the aqueous cleavage of the Si-N bond of Si(NHSiH3)(OH)2-NHSiH3 (a cluster model of silicon nitride) by H2PO4⁻, 3 further explicit waters, etchant at 1 mol/L, associative path
functional: LC-ωPBE-D3(BJ)/SMD//B3LYP-D4
remark: this method missed its lab check
ΔG_RC relative to isolated reactants (T = 25 °C): 6.3 kJ mol⁻¹
G_rel of the 1st TS (forming Si–O bond, 25 °C, zero at separated reactants): 53.5 kJ mol⁻¹
Gibbs energy of the addition intermediate at 25 °C measured from the isolated reactants: -3.3 kJ mol⁻¹
relative free energy of TS2 at 25 °C (Si-N cleavage, separated reactants taken as zero): 5.2 kJ mol⁻¹
Gibbs energy ΔG of the post-reactive complex relative to the reactants at infinite separation (25 °C): -32.6 kJ mol⁻¹

aqueous-phase Ta–O bond scission in the Ta2O5 cluster model TaO(OH)2-OTaO(OH)2 by HO2⁻ without O–O cleavage in the anion, 3 further explicit waters, etchant at 1 mol/L, a path on which the metal first binds the new group
functional: ωB97M-V/C-PCM//B3LYP-D4
remark: this method missed its lab check; includes the metal's uptake of water; the metal may hold too few waters; forms with a further bridge, which can be much lower, were left out
ΔG_RC relative to isolated reactants (T = 25 °C): -178.8 kJ mol⁻¹
G_rel of the 1st TS (forming Ta–O bond, 25 °C, zero at separated reactants): -175.7 kJ mol⁻¹
relative Gibbs energy of intermediate 1 (bond intact, new group other than H2O on the metal center, 25 °C, separated reactants = 0): -193.3 kJ mol⁻¹
Gibbs free energy of the second intermediate (bond intact, new non-water ligand on the metal) relative to the separated reactants at 25 °C: -220.3 kJ mol⁻¹
Gibbs energy ΔG at 25 °C of the third intermediate referenced to the separated reactants (uncleaved bond, new ligand other than water at the metal centre): -233.7 kJ mol⁻¹

the aqueous cleavage of the Sn-O bond of Sn(OH)3-OIn(OH)2(H2O) (a cluster model of an oxide of In, Ga, Zn or Sn, such as IGZO or ITO) by H2O2 (keeping its O-O bond), 3 further explicit waters, etchant at 1 mol/L, a path on which the metal first binds the new group
functional: ωB97M-V/SMD//B3LYP-D4
remark: this method missed its lab check; includes the metal's uptake of water; the metal may hold too few waters; forms with a further bridge, which can be much lower, were left out
ΔG_RC relative to isolated reactants (T = 25 °C): -91.6 kJ mol⁻¹
free energy of TS1 (Sn–O formation with H transfer) relative to the isolated reactants at 25 °C: -70.9 kJ mol⁻¹
G(intermediate) − G(separated reactants) at 25 °C (bond intact, new non-aqua ligand on the metal): -100.3 kJ mol⁻¹
relative free energy of TS2 at 25 °C (Sn-O cleavage, separated reactants taken as zero): -46.5 kJ mol⁻¹
Gibbs energy ΔG of the post-reactive complex relative to the reactants at infinite separation (25 °C): -64.1 kJ mol⁻¹

the aqueous cleavage of the Si-O bond of SiF3-OSiH3 (a cluster model of SiO2) by water, no further explicit waters, etchant at 1 mol/L, associative path
functional: DLPNO-CCSD(T)/CBS//B3LYP-D4 plus ωB97M-V/SMD solvation
remark: this method missed its lab check
ΔG_RC relative to isolated reactants (T = 25 °C): 14.6 kJ mol⁻¹
G_rel of the 1st TS (forming Si–O bond, 25 °C, zero at separated reactants): 29.1 kJ mol⁻¹
free-energy difference at 25 °C (first intermediate, an adduct, minus separated reactants): 26.1 kJ mol⁻¹
Gibbs free energy of the second transition state (H transfer) relative to the separated reactants at 25 °C: 124.2 kJ mol⁻¹
relative Gibbs energy of the adduct INT2 (25 °C, separated reactants as zero): 45.6 kJ mol⁻¹
relative Gibbs energy of TS3 (Si-O scission, 25 °C, separated reactants = 0): 45.8 kJ mol⁻¹

aqueous-phase Ge-H oxidation of GeH3-H by H2O2 with HCl, 3 further explicit waters, etchant at 1 mol/L, its parts already together, one-step oxidation
functional: PBE0-D3(BJ)/SMD//B3LYP-D4
remark: this method missed its lab check
ΔG_RC relative to isolated reactants (T = 25 °C): 21.0 kJ mol⁻¹
relative free energy of the TS (Ge-H and O-O cleavage with Ge-O and H-O formation, separated reactants = 0, 25 °C): 109.4 kJ mol⁻¹
Gibbs energy ΔG of the post-reactive complex relative to the reactants at infinite separation (25 °C): -359.7 kJ mol⁻¹

oxidation of the Si–H bond in the silicon cluster model Si(SiH3)3–H by HO2⁻ in aqueous solution, 1 further explicit water, etchant at 1 mol/L, multistep oxidation
functional: PBE0-D3(BJ)/SMD//B3LYP-D4
remark: this method missed its lab check; with so few waters the separated reactants lie too high, so the etchant seems too reactive
ΔG_RC relative to isolated reactants (T = 25 °C): 34.4 kJ mol⁻¹
Gibbs energy of the addition intermediate at 25 °C measured from the isolated reactants: 17.5 kJ mol⁻¹
Gibbs free energy of TS2 (H–O bond formation, Si–H and O–O bond cleavage) relative to the separated reactants at 25 °C: 68.4 kJ mol⁻¹
Gibbs energy ΔG of the post-reactive complex relative to the reactants at infinite separation (25 °C): -405.4 kJ mol⁻¹

oxidation of the Si-Si bond in the silicon cluster model SiH(SiH3)(OH)-SiH3 by aqueous H2O2/HF, 3 further explicit waters, etchant at 1 mol/L, its parts already together, one-step oxidation
functional: r²SCAN-D4/SMD//B3LYP-D4
remark: this method missed its lab check
ΔG_RC relative to isolated reactants (T = 25 °C): 11.9 kJ mol⁻¹
TS free energy vs. isolated reactants (2 new Si-O bonds, Si-Si and O-O cleaved, 3 H transfers) at 25 °C: 59.9 kJ mol⁻¹
Gibbs energy ΔG of the post-reactive complex relative to the reactants at infinite separation (25 °C): -505.7 kJ mol⁻¹

the aqueous cleavage of the Hf-O bond of Hf(OH)3-OHf(OH)3 (a cluster model of HfO2) by OH⁻, 4 further explicit waters, etchant at 1 mol/L, hydrolysis
functional: r²SCAN-D4/SMD//B3LYP-D4
remark: this method missed its lab check; includes the metal's uptake of water; the metal may hold too few waters; forms with a further bridge, which can be much lower, were left out
ΔG_RC relative to isolated reactants (T = 25 °C): -145.0 kJ mol⁻¹
Gibbs free energy of activation for Hf–O bond cleavage at 25 °C relative to the separated reactants: -90.7 kJ mol⁻¹
Gibbs energy ΔG of the post-reactive complex relative to the reactants at infinite separation (25 °C): -128.2 kJ mol⁻¹

Si–Si backbond rupture by NH2O⁻ in an aqueous medium at a Si(111) site modeled as a SiF-Si corner of a Si10 cage with H termination, 3 further explicit waters, etchant at 1 mol/L, associative path
functional: ωB97M-V/C-PCM//B3LYP-D4
remark: this method missed its lab check
ΔG_RC relative to isolated reactants (T = 25 °C): 39.1 kJ mol⁻¹
G_rel of the 1st TS (forming Si–O bond, 25 °C, zero at separated reactants): 37.8 kJ mol⁻¹
free-energy difference at 25 °C (first intermediate, an adduct, minus separated reactants): -25.9 kJ mol⁻¹
Gibbs energy of the second transition state relative to the separated reactants (Si-O forms and Si-Si breaks, 25 °C): 16.3 kJ/mol
relative Gibbs energy ΔG of INT2 (bond cleaved, incoming group bound to the central atom, 25 °C, separated reactants as zero): 2.4 kJ mol⁻¹
ΔG‡ for H transfer via TS3 measured from the separated reactants at 25 °C: 3.1 kJ mol⁻¹

oxidation of the Si-Si bond in the silicon cluster model SiH(OH)2-SiH3 by aqueous H2O2/HF, 3 further explicit waters, etchant at 1 mol/L, its parts already together, multistep oxidation
functional: ωB97M-V/SMD//B3LYP-D4
remark: this method missed its lab check
ΔG_RC relative to isolated reactants (T = 25 °C): 16.2 kJ mol⁻¹
Gibbs energy of the addition intermediate at 25 °C measured from the isolated reactants: 64.3 kJ mol⁻¹
free energy of the second transition state (formation of the Si-O bond, cleavage of the Si-Si and O-O bonds and 2 hydrogen transfers) with respect to the isolated reactants at 25 °C: 91.6 kJ mol⁻¹
Gibbs energy ΔG of the post-reactive complex relative to the reactants at infinite separation (25 °C): -540.3 kJ mol⁻¹

aqueous In(OH)F(H2O)-OIn(OH)2(H2O) + HF + H3O⁺ reaction (In–O cleavage, In2O3 cluster model), 3 further explicit waters, etchant at 1 mol/L, its parts already together, a path on which the metal first binds the new group
functional: r²SCAN-D4/SMD//B3LYP-D4
remark: this method missed its lab check; includes the metal's uptake of water; the metal may hold too few waters; forms with a further bridge, which can be much lower, were left out
ΔG_RC relative to isolated reactants (T = 25 °C): -142.3 kJ mol⁻¹
G_rel of the 1st TS (forming In–F bond, 25 °C, zero at separated reactants): -114.0 kJ mol⁻¹
G(intermediate) − G(separated reactants) at 25 °C (bond intact, new non-aqua ligand on the metal): -154.0 kJ mol⁻¹
Gibbs energy ΔG of the post-reactive complex relative to the reactants at infinite separation (25 °C): -120.1 kJ mol⁻¹

Ge–Si bond scission in GeH(OH)2-SiH3, a molecular model of SiGe, via acidic hydrolysis with H3O⁺ in water, 3 further explicit waters, etchant at 1 mol/L, dissociative path
functional: ωB97M-V/SMD//B3LYP-D4
remark: this method missed its lab check; probably too high, as the hydronium must stay beside the bond
ΔG_RC relative to isolated reactants (T = 25 °C): 27.1 kJ mol⁻¹
G(TS1) − G(separated reactants) for Ge–Si scission and H transfer at 25 °C: 211.1 kJ mol⁻¹
free energy of the bond-cleaved intermediate (no replacement group bound) with respect to the isolated reactants at 25 °C: 141.3 kJ mol⁻¹
Gibbs energy ΔG of the post-reactive complex relative to the reactants at infinite separation (25 °C): 3.0 kJ mol⁻¹